Formula & Symmetry & System & Functional & Remark & γ_surf [J/m^2] \\
\hline
(101̄0)-oriented rhombohedral ZrPd₄Al₃ surface & R3̄m & 3.8 Å thick & r²SCAN & doubtful: it includes the strain energy of another functional's geometry & 1.7 \\